Relaxed structures from a DFT study of As on Ga's site at the As core of the Lomer edge dislocation in GaAs (F-43m)

They can include metastable forms and reference structures, such as a clean host or a free molecule. Learned potentials proposed many of the starting structures, and made any amorphous part.

The defect in the dipole's cell (As281Ga279, charge +1, net moment 0.7 μB), relaxed in r2SCAN:
560
Lattice="19.9079 -20.1493 -2.0116 19.9108 20.1493 1.9971 0 0 16.0337" pbc="T T T"
Ga 19.949 -18.002 -0.008
As 22.042 -16.564 -0.01
As 18.073 -16.509 -0.009
Ga 24.435 -12.286 -0.011
Ga 20.445 -12.247 -0.009
Ga 16.55 -12.139 -0.009
Ga 12.634 -11.978 -0.007
As 26.518 -10.89 -0.009
As 22.459 -10.81 -0.01
As 10.619 -10.672 -0.005
As 14.641 -10.677 -0.008
As 18.537 -10.75 -0.009
Ga 8.628 -6.674 -0.002
Ga 12.601 -6.674 -0.007
Ga 16.509 -6.561 -0.007
Ga 20.391 -6.461 -0.014
Ga 24.387 -6.462 -0.029
Ga 28.565 -6.448 0.006
Ga 32.613 -6.394 -0.007
As 10.618 -5.363 -0.004
As 6.724 -5.225 -0.001
As 14.51 -5.223 -0.006
As 26.469 -5.064 0.027
As 18.363 -5.031 -0.011
As 22.334 -4.997 -0.031
As 34.712 -4.981 -0.011
As 30.568 -4.871 -0.005
Ga 9.385 -1.241 -0.003
Ga 11.817 -1.241 -0.002
Ga 5.546 -0.823 -0.002
Ga 15.654 -0.816 -0.003
Ga 1.539 -0.743 -0.001
Ga 19.659 -0.725 -0.005
Ga 37.328 -0.699 -0.013
Ga 23.605 -0.614 -0.013
Ga 27.797 -0.642 -0.008
Ga 33.244 -0.62 -0.01
As 19.553 -19.403 1.996
Ga 18.294 -15.093 1.995
Ga 22.258 -15.141 1.995
As 20.331 -13.669 1.995
As 24.347 -13.737 1.994
As 16.477 -13.517 1.995
Ga 18.541 -9.354 1.994
Ga 22.464 -9.357 1.99
Ga 26.51 -9.398 1.993
Ga 10.618 -9.331 1.999
Ga 14.633 -9.332 1.996
As 8.61 -8.015 2.002
As 12.629 -8.016 1.998
As 16.584 -7.93 1.997
As 20.48 -7.889 1.99
As 24.479 -7.916 1.987
As 28.543 -7.911 2.014
Ga 10.606 -4.031 2
Ga 6.835 -3.865 2.004
Ga 14.384 -3.861 1.997
Ga 18.164 -3.619 1.993
Ga 22.14 -3.589 1.989
Ga 26.227 -3.497 1.982
Ga 34.839 -3.525 1.993
Ga 30.548 -3.367 1.995
As 8.783 -2.516 2
As 12.435 -2.515 2.002
As 5.114 -2.215 2.002
As 16.109 -2.209 1.997
As 20.05 -2.139 1.991
As 24.049 -2.091 1.961
As 36.995 -2.118 1.99
As 28.235 -2.024 1.997
As 32.838 -2.025 1.992
Ga 8.178 1.908 2.001
Ga 13.031 1.909 2.004
Ga 4.051 2.098 2.003
Ga 17.161 2.103 2.003
Ga 21.147 2.188 2.019
Ga 25.125 2.202 1.991
Ga 35.924 2.208 1.99
Ga 28.785 2.671 1.989
Ga 32.256 2.676 1.987
As 10.609 3.104 2.002
As 6.237 3.466 2.001
As 14.979 3.464 2.004
As 19.065 3.609 2.011
As 23.061 3.639 2.002
As 26.766 3.931 1.993
As 34.278 3.931 1.989
As 30.52 4.269 1.988
Ga 8.606 7.711 2.002
Ga 12.639 7.708 2.003
Ga 16.706 7.865 2.003
Ga 20.701 7.896 2
Ga 24.596 8.007 1.996
Ga 28.513 8.17 1.993
As 10.628 9.227 2.005
As 14.631 9.262 2.002
As 18.689 9.331 2.001
As 22.61 9.393 1.998
As 26.507 9.472 1.995
Ga 24.64 13.583 1.997
Ga 16.777 13.673 2
Ga 20.776 13.669 1.998
As 18.83 15.12 1.998
As 22.785 15.11 1.997
Ga 19.949 -18.002 4
As 22.043 -16.564 3.999
As 18.074 -16.509 4
Ga 24.433 -12.283 3.998
Ga 20.445 -12.244 3.998
Ga 16.55 -12.139 3.999
Ga 12.633 -11.981 4.002
As 26.513 -10.885 3.999
As 22.46 -10.805 3.996
As 10.619 -10.673 4.003
As 14.64 -10.678 4.001
As 18.536 -10.748 3.999
Ga 8.628 -6.674 4.006
Ga 12.601 -6.674 4.001
Ga 16.505 -6.56 4
Ga 20.376 -6.47 3.998
Ga 24.382 -6.462 3.996
Ga 28.476 -6.381 3.995
Ga 32.59 -6.384 3.997
As 10.617 -5.363 4.004
As 6.723 -5.225 4.007
As 14.508 -5.222 4.002
As 18.361 -5.031 3.999
As 22.323 -5.019 3.996
As 26.361 -4.971 3.985
As 34.698 -4.979 3.997
As 30.533 -4.858 3.998
Ga 9.391 -1.239 4.004
Ga 11.825 -1.242 4.005
Ga 5.546 -0.823 4.006
Ga 15.677 -0.82 4.002
Ga 1.538 -0.743 4.007
Ga 19.696 -0.739 3.999
Ga 23.731 -0.701 3.99
Ga 37.324 -0.698 3.995
Ga 27.817 -0.619 4.002
Ga 33.236 -0.621 3.997
As 7.743 0.526 4.005
As 13.479 0.524 4.006
As 3.673 0.695 4.007
As 17.555 0.696 4.002
As 21.585 0.755 3.997
As 25.623 0.819 3.999
As 35.431 0.819 3.994
As 29.283 1.342 3.997
As 31.77 1.343 3.995
Ga 10.614 4.63 4.007
Ga 6.402 4.908 4.006
Ga 14.824 4.906 4.008
Ga 18.868 5.02 4.014
Ga 22.851 5.054 4.003
Ga 26.68 5.304 3.997
Ga 34.374 5.305 3.993
Ga 30.526 5.572 3.993
As 8.581 6.209 4.007
As 12.65 6.207 4.008
As 16.783 6.416 4.01
As 20.811 6.475 4.006
As 24.667 6.632 4.001
As 28.519 6.836 3.997
As 32.535 6.835 3.993
Ga 10.64 10.72 4.018
Ga 14.649 10.751 4.006
Ga 18.69 10.777 4.005
Ga 22.61 10.786 4.002
Ga 26.514 10.817 4
As 16.684 12.215 4.005
As 20.671 12.246 4.002
As 24.563 12.215 4.001
As 12.641 12.264 4.008
Ga 22.977 16.522 4.001
Ga 19.013 16.551 4.002
As 21.092 18.001 4
As 19.553 -19.403 6.004
Ga 18.294 -15.091 6.003
Ga 22.257 -15.14 6.003
As 20.331 -13.667 6.003
As 24.346 -13.737 6.002
As 16.478 -13.516 6.005
Ga 18.538 -9.356 6.004
Ga 22.46 -9.361 6.002
Ga 26.503 -9.392 6.002
Ga 10.617 -9.331 6.007
Ga 14.633 -9.331 6.004
As 8.609 -8.015 6.01
As 12.628 -8.015 6.006
As 16.583 -7.929 6.005
As 20.476 -7.893 6.004
As 24.47 -7.923 6.002
As 28.515 -7.875 6.002
Ga 10.608 -4.032 6.008
Ga 6.837 -3.864 6.011
Ga 14.386 -3.861 6.005
Ga 18.165 -3.621 6.004
Ga 22.135 -3.592 6.004
Ga 26.222 -3.518 6.002
Ga 34.833 -3.523 6
Ga 30.531 -3.361 6.001
As 8.786 -2.515 6.007
As 12.437 -2.515 6.011
As 5.114 -2.215 6.01
As 16.112 -2.211 6.007
As 20.053 -2.142 6.005
As 24.06 -2.112 6.004
As 36.992 -2.118 5.998
As 28.226 -2.025 6.002
As 32.831 -2.025 6
Ga 8.18 1.907 6.009
Ga 13.041 1.905 6.009
Ga 4.051 2.098 6.011
Ga 17.177 2.096 6.007
Ga 21.191 2.144 6.005
Ga 25.129 2.204 6.004
Ga 35.925 2.208 5.997
Ga 28.793 2.682 6.001
Ga 32.261 2.68 6
As 10.612 3.101 6.009
As 6.238 3.465 6.009
As 14.99 3.458 6.01
As 19.095 3.585 6.008
As 23.069 3.637 6.006
As 26.771 3.933 6.002
As 34.283 3.934 5.999
As 30.528 4.277 6.001
Ga 8.601 7.714 6.01
Ga 12.638 7.708 6.014
Ga 16.702 7.871 6.009
Ga 20.702 7.898 6.008
Ga 24.597 8.009 6.005
Ga 28.514 8.169 6.002
As 10.626 9.226 6.019
As 14.627 9.265 6.01
As 18.688 9.332 6.009
As 22.611 9.394 6.006
As 26.508 9.472 6.004
Ga 24.639 13.583 6.006
Ga 16.768 13.676 6.008
Ga 20.772 13.67 6.007
As 18.824 15.12 6.006
As 22.783 15.11 6.005
Ga 19.949 -18.002 8.008
As 22.042 -16.564 8.006
As 18.073 -16.508 8.007
Ga 24.433 -12.283 8.006
Ga 20.446 -12.244 8.008
Ga 16.551 -12.138 8.01
Ga 12.634 -11.978 8.011
As 26.513 -10.885 8.005
As 22.46 -10.805 8.008
As 10.618 -10.673 8.012
As 14.641 -10.677 8.009
As 18.537 -10.748 8.01
Ga 8.628 -6.674 8.014
Ga 12.601 -6.674 8.009
Ga 16.505 -6.56 8.009
Ga 20.376 -6.47 8.009
Ga 24.382 -6.462 8.008
Ga 28.477 -6.381 8.008
Ga 32.589 -6.384 8.005
As 10.617 -5.363 8.012
As 6.723 -5.225 8.014
As 14.508 -5.222 8.011
As 18.361 -5.031 8.01
As 22.324 -5.019 8.011
As 26.361 -4.971 8.02
As 34.698 -4.979 8.004
As 30.533 -4.859 8.004
Ga 9.391 -1.239 8.012
Ga 11.825 -1.242 8.014
Ga 5.546 -0.824 8.014
Ga 15.677 -0.821 8.011
Ga 1.537 -0.743 8.015
Ga 19.696 -0.739 8.012
Ga 23.731 -0.701 8.018
Ga 37.324 -0.698 8.002
Ga 27.817 -0.619 8.003
Ga 33.235 -0.621 8.002
As 7.743 0.526 8.012
As 13.479 0.524 8.015
As 3.673 0.695 8.015
As 17.555 0.696 8.012
As 21.585 0.754 8.013
As 25.623 0.819 8.01
As 35.431 0.819 8.001
As 29.283 1.342 8.005
As 31.77 1.343 8.005
Ga 10.613 4.629 8.012
Ga 6.4 4.908 8.013
Ga 14.826 4.902 8.011
Ga 18.868 5.02 8.001
Ga 22.851 5.054 8.009
Ga 26.68 5.304 8.008
Ga 34.375 5.306 8.005
Ga 30.526 5.572 8.009
As 8.579 6.209 8.013
As 12.653 6.201 8.012
As 16.784 6.415 8.008
As 20.812 6.474 8.01
As 24.667 6.632 8.008
As 28.519 6.835 8.007
As 32.535 6.835 8.005
Ga 10.621 10.743 8.013
Ga 14.643 10.753 8.013
Ga 18.687 10.778 8.012
Ga 22.609 10.786 8.011
Ga 26.513 10.817 8.008
As 16.679 12.216 8.012
As 20.669 12.247 8.011
As 24.562 12.215 8.009
As 12.633 12.271 8.013
Ga 22.976 16.522 8.009
Ga 19.011 16.551 8.01
As 21.091 18.001 8.008
As 19.554 -19.403 10.012
Ga 18.293 -15.093 10.012
Ga 22.258 -15.141 10.011
As 20.33 -13.669 10.011
As 24.347 -13.737 10.009
As 16.477 -13.517 10.014
Ga 18.541 -9.354 10.014
Ga 22.464 -9.358 10.014
Ga 26.51 -9.398 10.011
Ga 10.617 -9.331 10.015
Ga 14.634 -9.331 10.013
As 8.609 -8.015 10.018
As 12.628 -8.015 10.014
As 16.584 -7.93 10.013
As 20.48 -7.889 10.017
As 24.479 -7.917 10.018
As 28.543 -7.912 9.989
Ga 10.606 -4.032 10.016
Ga 6.835 -3.865 10.018
Ga 14.384 -3.861 10.014
Ga 18.163 -3.62 10.015
Ga 22.139 -3.589 10.018
Ga 26.227 -3.497 10.023
Ga 34.839 -3.525 10.008
Ga 30.548 -3.367 10.007
As 8.784 -2.516 10.014
As 12.435 -2.515 10.021
As 5.114 -2.215 10.019
As 16.109 -2.21 10.017
As 20.05 -2.139 10.02
As 24.049 -2.091 10.046
As 36.995 -2.118 10.006
As 28.235 -2.024 10.007
As 32.838 -2.025 10.008
Ga 8.178 1.907 10.017
Ga 13.031 1.909 10.015
Ga 4.05 2.098 10.019
Ga 17.162 2.101 10.012
Ga 21.147 2.188 9.991
Ga 25.125 2.202 10.018
Ga 35.924 2.208 10.005
Ga 28.785 2.671 10.014
Ga 32.256 2.676 10.013
As 10.609 3.103 10.016
As 6.237 3.466 10.017
As 14.98 3.461 10.017
As 19.065 3.609 10.004
As 23.062 3.639 10.011
As 26.766 3.931 10.012
As 34.279 3.931 10.009
As 30.52 4.27 10.014
Ga 8.602 7.714 10.016
Ga 12.638 7.707 10.011
Ga 16.705 7.865 10.014
Ga 20.7 7.895 10.014
Ga 24.596 8.007 10.013
Ga 28.513 8.17 10.011
As 10.626 9.226 10.007
As 14.63 9.261 10.014
As 18.688 9.331 10.016
As 22.609 9.393 10.014
As 26.506 9.471 10.012
Ga 24.639 13.583 10.013
Ga 16.768 13.676 10.016
Ga 20.772 13.67 10.015
As 18.824 15.12 10.014
As 22.783 15.11 10.013
Ga 19.949 -18.003 12.016
As 22.042 -16.564 12.015
As 18.073 -16.509 12.016
Ga 24.435 -12.286 12.014
Ga 20.444 -12.247 12.015
Ga 16.55 -12.139 12.017
Ga 12.634 -11.978 12.019
As 26.518 -10.89 12.013
As 22.459 -10.81 12.014
As 10.618 -10.672 12.02
As 14.641 -10.677 12.017
As 18.537 -10.75 12.017
Ga 8.628 -6.674 12.022
Ga 12.601 -6.674 12.017
Ga 16.509 -6.561 12.016
Ga 20.391 -6.461 12.021
Ga 24.387 -6.462 12.034
Ga 28.565 -6.448 11.997
Ga 32.613 -6.395 12.009
As 10.617 -5.363 12.021
As 6.723 -5.225 12.023
As 14.509 -5.223 12.019
As 26.47 -5.064 11.978
As 18.363 -5.031 12.02
As 22.334 -4.997 12.038
As 34.712 -4.981 12.012
As 30.569 -4.871 12.007
Ga 9.385 -1.241 12.02
Ga 11.816 -1.242 12.021
Ga 5.545 -0.823 12.023
Ga 15.654 -0.816 12.016
Ga 1.538 -0.743 12.023
Ga 19.659 -0.725 12.016
Ga 37.327 -0.699 12.01
Ga 23.604 -0.615 12.02
Ga 27.797 -0.642 12.012
Ga 33.244 -0.62 12.009
As 7.74 0.528 12.021
As 13.464 0.529 12.022
As 3.672 0.695 12.023
As 17.528 0.703 12.018
As 21.506 0.818 11.992
As 25.593 0.804 12.019
As 35.434 0.819 12.009
As 29.27 1.326 12.023
As 31.763 1.333 12.016
Ga 10.613 4.631 12.02
Ga 6.401 4.908 12.021
Ga 14.822 4.906 12.02
Ga 18.867 5.021 12.017
Ga 22.847 5.051 12.017
Ga 26.678 5.305 12.015
Ga 34.374 5.305 12.012
Ga 30.526 5.574 12.014
As 8.58 6.209 12.02
As 12.649 6.207 12.019
As 16.782 6.415 12.02
As 20.81 6.474 12.02
As 24.664 6.63 12.017
As 28.517 6.836 12.015
As 32.535 6.836 12.012
Ga 10.64 10.719 12.008
Ga 14.65 10.749 12.018
Ga 18.69 10.776 12.019
Ga 22.61 10.785 12.018
Ga 26.513 10.816 12.016
As 16.684 12.214 12.019
As 20.671 12.246 12.018
As 24.562 12.215 12.017
As 12.642 12.262 12.016
Ga 22.977 16.522 12.018
Ga 19.013 16.551 12.018
As 21.091 18.001 12.017
As 19.554 -19.403 14.021
Ga 18.293 -15.094 14.02
Ga 22.258 -15.141 14.02
As 20.33 -13.67 14.02
As 24.347 -13.738 14.019
As 16.477 -13.517 14.021
Ga 18.54 -9.355 14.021
Ga 22.459 -9.367 14.019
Ga 26.516 -9.407 14.019
Ga 10.618 -9.33 14.024
Ga 14.635 -9.331 14.021
As 8.61 -8.014 14.027
As 12.63 -8.015 14.022
As 16.585 -7.929 14.021
As 20.481 -7.893 14.02
As 24.479 -7.938 14.019
As 28.547 -7.911 14.019
Ga 10.594 -4.034 14.025
Ga 6.832 -3.865 14.028
Ga 14.362 -3.867 14.022
Ga 18.113 -3.618 14.021
As 26.3 -3.568 14.019
Ga 22.072 -3.519 14.02
Ga 34.863 -3.528 14.017
Ga 30.625 -3.394 14.018
As 8.777 -2.513 14.024
As 12.421 -2.516 14.028
As 5.112 -2.214 14.027
As 16.073 -2.203 14.024
As 19.975 -2.127 14.023
As 28.35 -2.061 14.019
As 37.007 -2.118 14.015
As 32.872 -2.027 14.016
As 23.854 -1.929 14.021
Ga 8.177 1.908 14.025
Ga 13.028 1.911 14.026
Ga 4.05 2.098 14.027
Ga 17.157 2.104 14.024
Ga 21.152 2.184 14.022
Ga 25.124 2.2 14.021
Ga 35.924 2.208 14.014
Ga 28.785 2.678 14.018
Ga 32.255 2.675 14.017
As 10.607 3.105 14.026
As 6.237 3.466 14.025
As 14.976 3.465 14.027
As 19.066 3.605 14.025
As 23.063 3.638 14.023
As 26.763 3.932 14.019
As 34.278 3.93 14.016
As 30.522 4.272 14.017
Ga 8.606 7.711 14.025
Ga 12.639 7.708 14.024
Ga 16.705 7.865 14.025
Ga 20.7 7.895 14.024
Ga 24.595 8.006 14.021
Ga 28.512 8.171 14.019
As 10.628 9.227 14.022
As 14.631 9.262 14.024
As 18.688 9.331 14.025
As 22.609 9.393 14.023
As 26.506 9.472 14.021
Ga 24.64 13.583 14.021
Ga 16.777 13.673 14.023
Ga 20.775 13.668 14.023
As 18.83 15.12 14.022
As 22.785 15.11 14.022
As 7.741 0.528 16.03
As 13.465 0.529 16.032
As 3.672 0.695 16.032
As 17.528 0.705 16.031
As 25.594 0.805 16.023
As 35.434 0.819 16.019
As 29.27 1.326 16.014
As 31.763 1.333 16.018
Ga 10.614 4.63 16.031
Ga 6.402 4.908 16.03
Ga 14.822 4.906 16.032
Ga 18.867 5.021 16.032
Ga 22.847 5.051 16.029
Ga 26.678 5.305 16.023
Ga 34.374 5.305 16.019
Ga 30.526 5.574 16.02
As 8.582 6.209 16.03
As 12.649 6.207 16.031
As 16.782 6.415 16.031
As 20.81 6.474 16.029
As 24.664 6.63 16.026
As 28.517 6.836 16.022
As 32.535 6.836 16.02
Ga 10.645 10.72 16.03
Ga 14.652 10.748 16.03
Ga 18.691 10.776 16.029
Ga 22.61 10.785 16.027
Ga 26.514 10.817 16.025
As 16.685 12.215 16.029
As 20.672 12.246 16.027
As 24.563 12.215 16.026
As 12.646 12.264 16.03
Ga 22.978 16.522 16.026
Ga 19.022 16.55 16.027
As 21.095 18.002 16.025
As 21.506 0.818 16.052
